First-principles data

At the r2SCAN level, a Ga atom (bonded to 4 O; 3.20 Å from the defect) at interstitial H (charge -1; as a hydroxyl; nearest metals Ga at 2.6 Å, Ga at 2.6 Å, Ga at 2.8 Å, Ga at 2.8 Å and In at 3.0 Å) in amorphous indium-gallium oxide (1:5 In:Ga) (remark: not checked against measurements; a learned potential made the glass; the structure isn't a minimum in HSE06; metals trap two of the electrons, and in HSE06 such forms are almost never as stable as charge +1; includes a lasting rearrangement of the glass; without the cell's charged background, about 0.2 eV higher per unit of positive charge; with the core hole its sign may differ) shows an initial-state Ga 1s binding-energy shift (relative to its element's mean in the defect-free film) of -0.11 eV and an initial-state Ga 1s binding-energy shift (relative to the same atom without the defect) of 0.12 eV.
According to RPBE on r2SCAN geometries, Os diffusing by the vacancy mechanism in IrAl (space group No. 221) (substitutional on the Ir site, paired with V_Ir) (remark: not checked against measurements; an upper bound; activation energies built on it missed their lab check) has a migration barrier (in all three dimensions) of 5.33 eV and a top of the highest hop in which the guest moves (above the lowest guest-vacancy pair) of 4.75 eV.
At the PBEsol level, adsorbed F* on the (111) facet of Co (space group No. 225) (F* on the fcc site in the middle of the terrace (CN = 3 to terrace Co), one adsorbate per 7.3 Å step length, non-reconstructed (332) vicinal slab, 11.3 Å terraces, close-packed B-step with a triangular microfacet) shows a height above the unrelaxed terrace of 1.46 Å and a shortest F-Co distance of 2.04 Å.
According to HSE06 ΔSCF on r2SCAN geometries, an O atom (neighbours In at 2.02 Å (which has 5 O), In at 2.08 Å (5 O), In at 2.17 Å (6 O), In at 2.58 Å (6 O)) in amorphous indium gallium zinc oxide with an atomic ratio of In:Ga:Zn = 5:1:6 (quenched sample no. 6, free of defects) (remark: not checked against measurements; a learned potential made the glass) has a core-level O 1s binding-energy shift (relative to its element's mean in the defect-free film) of -0.14 eV.
According to PBE0-D3(BJ)//ωB97X-D3(BJ), gaseous SF4Br (name: bromotetrafluorosulfur) (remark: not checked against measurements; a species has a lower, rearranged form; the neutral has a lower form; this method's vertical and adiabatic electronic energies are in an impossible order, so at least one is poor) has an adiabatic electron affinity of 4.69 eV.
At the harmonic transition-state theory on rev-vdW-DF2 level, H₂O* dissociation to OH* + H* over Si-precovered, Si-terminated NiSi₂(111) (15.6 adatoms/nm²) (A = 1.15 nm²) (remark: this method missed its lab check on clean surfaces' barriers; the surface itself rearranges) shows a log10 of the forward rate constant in s⁻¹ (200 °C) of 8.5, a log10 of the forward rate constant in s⁻¹ (300 °C) of 8.8, a log10 of the forward rate constant in s⁻¹ (400 °C) of 9.0 and a log10 of the reaction probability per collision from the gas (300 °C) of -3.9.
According to DD-PBE0 on HSE06 geometries, N substituting for C neighboring Cl substituting for C in 4H-SiC (4H polytype, charge -1, spin 1/2, on the hexagonal site of C and the hexagonal site of C, about C1 symmetry, nucleus: Si with 4 C at 1.88 to 1.90 Å, 2.68 Å from the atom with the most spin) has a net spin on the atom (in its Voronoi cell) of 0.060 electrons.
At the harmonic transition-state theory on rev-vdW-DF2 level, the reaction Ru(chd)(CO)3* → Ru(chd)(CO)2* + CO* on Al-terminated RuAl(100) precovered with 4.3 C2H5 per nm² (1.61 nm² cell, chd: 1,3-cyclohexadiene) (remark: this method missed its lab check on clean surfaces' barriers; the saddle has no imaginary mode on a rigid slab; DFT didn't follow the whole path; may be too fast, as any rise to the separated fragments isn't counted) shows a log10 of the forward rate constant in s⁻¹ (200 °C) of -2.9, a log10 of the forward rate constant in s⁻¹ (300 °C) of -0.8, a log10 of the forward rate constant in s⁻¹ (400 °C) of 0.7 and a log10 of the reaction probability per collision from the gas (300 °C, if the layer doesn't block it) of -13.7.
According to rev-vdW-DF2, the band of the O-H stretch of hydrogen-bonded OH bonded to Hf and Si (the higher in wavenumber of 2 such; one mode per cell) at the reacting site after the step O-H* + HfCl4 → O-HfCl3* + HCl on α-quartz SiO2(10-10) with 7.6 vicinal silanols per nm² (1.3 nm² cell) (remark: such values missed their lab check in r2SCAN+rVV10; the product may have lower forms) has a harmonic wavenumber of 3456 cm-1.
According to HSE06 + transition-state theory with r2SCAN prefactors, an O vacancy holding two H in amorphous In-Ga-Zn oxide (In:Ga:Zn = 1:1:2) (mean over sites) (remark: a learned potential made the glass; not checked against measurements; in r2SCAN it would probably ionise first at some sites) has a log10 of the lowest-barrier hop's rate per second (charge 0, from two H on metals to H2, at 100 °C) of -2.1, a log10 of the lowest-barrier hop's rate per second (charge 0, from two H on metals to H2, at 250 °C) of 2.4 and a log10 of the lowest-barrier hop's rate per second (charge 0, from two H on metals to H2, at 400 °C) of 4.9.
At the HSE06 ΔSCF on r2SCAN+rVV10 geometries level, a C atom (in C2H5Zn; bonded to 3 H and C) of the adsorbed product of the step O-H* + ZnEt2 → O-ZnEt* + C2H6 on GaN(0001) with three OH and one H₂O per four outermost Ga atoms, one on each (areal coverage of 0.95 per square nanometer) (remark: not checked against measurements; the slab has an unscreened polarization field; the surface is metastable, as it has a lower form; the product may have lower forms) shows a core-level C 1s binding-energy shift (relative to C bonded to 3 H and C in gaseous ZnEt2) of -1.28 eV.
At the LDA level, a rocksalt MgO/ZnO (001) superlattice (period of 2 + 2 cation planes, relaxed to zero stress, P4/nmm symmetry, axes a_pc ≤ b_pc) (remark: the same calculation in r2SCAN+rVV10 missed its lab check) shows a soft-mode frequency along a of 307 cm-1, a soft-mode frequency along b of 307 cm-1, a soft-mode frequency along c of 243 cm-1, a soft-mode share of the ionic permittivity along a of 0.75, a soft-mode share of the ionic permittivity along b of 0.75 and a soft-mode share of the ionic permittivity along c of 0.39.
According to harmonic transition-state theory on rev-vdW-DF2, the reaction MoCp(CO)2(NO)* + O* → MoCp(CO)(NO)* + CO2* on Mo(110) precovered with 4.6 O per nm² (A = 1.75 nm²) (remark: this method missed its lab check on clean surfaces' barriers; the barrier may be too high, as the path starts above the reactants' lowest state; may be too fast, as any rise to the separated fragments isn't counted) has a log10 of the forward rate constant in s⁻¹ (200 °C, per site at unit coverages) of -20.2, a log10 of the forward rate constant in s⁻¹ (300 °C, per site at unit coverages) of -14.3 and a log10 of the forward rate constant in s⁻¹ (400 °C, per site at unit coverages) of -10.2.
At the r2SCAN ΔSCF level, an In atom (neighbours O at 2.10, 2.11, 2.22, 2.35, 2.40, 2.45 and 2.62 Å; nearest metal Ga at 3.13 Å) in amorphous indium gallium zinc oxide with an atomic ratio of In:Ga:Zn = 3:2:1 (quenched sample no. 4, free of defects) (remark: not checked against measurements; a learned potential made the glass) shows a core-level In 3d binding-energy shift (relative to its element's mean in the defect-free film) of 0.21 eV.
At the r2SCAN level, Re substituting for Mo neighboring N substituting for S in molybdenite (MoS₂) (space group No. 194) (2H polytype, at the measured lattice, charge 0, Cs symmetry, local vibrational mode: the 4th highest of 4, mostly of atoms other than the defect's N, in a phonon gap) shows a share of the mode's kinetic energy (on a Mo 2.03 Å from the defect's N, the higher in share of 2 such) of 0.24, a share of the mode's kinetic energy (on a Mo 2.03 Å from the defect's N, the lower in share of 2 such) of 0.24 and a share of the mode's kinetic energy (on a Re 2.01 Å from the defect's N) of 0.06.
At the PBEsol level, the Al solute atom at the (111) surface of Rh (space group No. 225) (unreconstructed vicinal (332) surface, close-packed B-type steps (triangular microfacet), terrace width 12.3 Å, one Al per 8.0 Å of step length, relative to Al substituting for a surface Rh atom at the terrace center) (remark: not checked against measurements) shows a site energy (in place of a step-edge Rh atom) of -0.21 eV, a site energy (in place of a top-layer Rh atom at the step's foot) of 0.23 eV, a site energy (attached to the step as an adatom, with the extra Rh atom at the bulk's energy) of 0.27 eV and a site energy (as an adatom on the terrace, with the extra Rh atom at the bulk's energy) of 1.20 eV.
According to ωB97M-V/SMD//B3LYP-D4, the aqueous cleavage of the Si-O bond of Si(OH)3-OAl(OH)2(H2O) (a cluster model of a silicate of Al) by water (3 further explicit waters, in pure water, associative path) (remark: this method missed its lab check; includes the metal's uptake of water; the metal may hold too few waters; forms with a further bridge, which can be much lower, were left out) has a Gibbs energy of the product complex relative to the separated reactants (25 °C) of 1.7 kJ/mol.
At the r2SCAN level, an unsupported (001) film with a thickness of 2.88 nm, made of Al₃Hf (space group No. 139) (D0_22, 13-layer slab with Al termination on both sides) (remark: this method missed its lab check on elements' work functions) shows a work function of 4.26 eV.
According to LDA on r2SCAN+rVV10 geometries, an unsupported 6-cation-layer HfO₂ (101) slab cleaved from the tetragonal P42/nmc phase (indexed on a 3.6 × 3.6 × 5.2 Å cell, with 2 H2O taken up on each face, doped with 2 Al for Hf and 1 O vacancy per 45 Å² cell, dopants in the second cation layer at the face with the lower vacuum level before doping) (remark: the same calculation in r2SCAN+rVV10 missed its lab check; includes the doped film's leaving its phase) has a segregation energy from the film's middle (negative if favorable) of -0.004 eV per Al.
According to r2SCAN+rVV10, the reaction Si-N + CH3OH → Si-OCH3 + H-N of one molecule with one Si-N bond in Si₂N₂O (amorphous) (one 1.72 Å bond picked for low TS energy and forming Si–N–Si angles of 87° and 122°, with 1 O and 3 N on the attacked Si and 3 Si on the leaving N) (remark: a learned potential made the glass) has a zero-point correction to the energy of the molecule beside the bond before it reacts (relative to the free gas and the empty glass) of 0.13 eV.
At the rev-vdW-DF2 level, the formation of HfF₃* and HF* from HfF₄* and H* on the silicon-terminated HfSi(210) surface (indexed with b < c < a) (remark: this method puts whole depositions too far uphill) shows a reaction energy (each species adsorbed separately) of 1.79 eV.
At the r2SCAN level, the oxygen vacancy complexed with nitrogen in the vicinity of the interface of amorphous Al₂O₃ with bixbyite-type In₂O₃(001) (at a depth of 7.3 Å from interface 1 in bixbyite In₂O₃) (remark: one site in one model; a metastable level in HSE06; the defect moves or rebonds away from this site; includes a wider rearrangement of the stack; an unsure charge correction; the same calculation in HSE06 missed its lab check) shows a transition level above valence band of bixbyite In2O3 (+4/+3) of 0.78 eV.
At the optB86b-vdW level, 2L ZnI₂ (CdI₂-type) in antiparallel AbC AcB stacking (registry given bottom first, anions in caps) (remark: not checked against measurements) shows an electrostatic potential step (vacuum above minus below) of 8.1 mV, an interlayer shear mode of rigid layers of 12.5 cm-1, an interlayer breathing mode of rigid layers of 24.2 cm-1 and a mean electrostatic potential at the upper layer's atoms minus the lower's of 8.7 mV.
According to vdW-DF2, AlMe2(OiPr) adsorbed on bare TiN(111), ending in Ti (coverage 1.08 per nm², reacted: split into AlC5H12O (on Ti) and H (on Ti), 1 C-H bond opened) (remark: the same calculation in r2SCAN+rVV10 missed its lab check; counts from the monomer, though the vapour can be largely dimers; other products may be lower) has a reactive adsorption energy from the gas (negative if exothermic) of -3.95 eV.
According to PBE0-D3(BJ)//ωB97X-D3(BJ), the gas-phase dissociative electron attachment e⁻ + Cu(nacnac)(PF3) → Cu(PF3) + nacnac⁻ (nacnac: N,N'-dimethyl-2,4-pentanediiminato) (remark: not checked against measurements) has a thermochemical threshold energy at 0 K of 2.74 eV.
At the r2SCAN+rVV10 level, Cl-adsorbed In₀.₅Ga₀.₅As(110) (θ = 16.5 Cl/nm², initially adsorbate-free surface) (cell area 1.46 nm²) (remark: a rebuilt layer, which a real surface needn't reach; from a provisional projection; the alloy is an ordered stand-in) shows a mean Cl-Ga ICOHP (added Cl bonded to 1 Ga) of -6.73 eV and a mean Cl-Ga bond order ICOBI (added Cl bonded to 1 Ga) of 0.89.
According to HSE06 ΔSCF on r2SCAN+rVV10 geometries, an I atom (bonded to Hf; one of 2 alike) of intact adsorbed HfI4 on hydroxylated m-ZrO₂(1̄11) at a bridging OH coverage of 4.5 nm⁻² (areal coverage of 0.75 per square nanometer) (remark: its lab check passed, but had no case like this; a bond of the surface opens) has a core-level I 3d5/2 binding energy (from the vacuum level of the adsorbate-free surface, calibrated to one measured line) of 623.37 eV.
According to detailed balance with unit sticking on rev-vdW-DF2, SiI3N(C(CH3)(NCH(CH3)2))(CH(CH3)2) adsorbed on Ni/Si-terminated NiSi(010) (axes b < a < c) (remark: this method missed its lab check on binding energies; the surface itself rearranges; a lower, chelated state may have been missed) has a log10 of the desorption rate constant in s⁻¹ (200 °C) of 9.1, a log10 of the desorption rate constant in s⁻¹ (300 °C) of 10.7 and a log10 of the desorption rate constant in s⁻¹ (400 °C) of 11.8.
According to TASK, a C vacancy with added 4 H near the interface of SiO2 on the polar faces of 4H-SiC (interface 1 (SiO₂ on the silicon face, (0001), of 4H-SiC), 3.8 Å into the 4H-SiC) (remark: one site in one model; a metastable level in HSE06; the same calculation in HSE06 missed its lab check) has a transition level above valence band of 4H-SiC (+2/+1) of 1.22 eV.
At the r2SCAN+rVV10 level, one Ti atom adsorbed on Si(111) with each topmost Si atom capped by a single F (remark: the adatom is metastable, as it's lower once it enters or rearranges the surface; an idealized termination) shows a distance to the nearest F atom (at its lowest site) of 2.12 Å, a height above the clean surface's outermost atom (at its lowest site) of 0.32 Å and a magnitude of its Hirshfeld spin moment (at its lowest site) of 2.21 μB.
At the r2SCAN+rVV10 level, CF₂ on fluorinated anatase TiO₂(001) (4.7 terminal F/nm²) (undissociated, 0.78 molecules/nm²) (remark: not checked against measurements; distant slab atoms move, so it may depend on the cell's size; the real surface's reconstruction is left out; at best metastable, as a reacted form is lower in r2SCAN+rVV10) shows an adsorption energy (negative if bound) of -1.31 eV.
According to r2SCAN molecular dynamics, a recoiling Ga atom in GaSb (space group F-43m) (bonded to 4 Sb, 144-atom cell at 0 K, kicked along [0.34 0.92 -1], 49° from pointing at a bonded neighbour, on a line that passes 1.1 Å from the Ga atom 4.2 Å ahead) (remark: not checked against measurements; from the kinematics of one head-on collision with a free atom) has a minimum Xe ion energy to give the threshold recoil (for any lasting damage) of 7.29 eV and a minimum electron energy to give the threshold recoil (for any lasting damage) of 179 keV.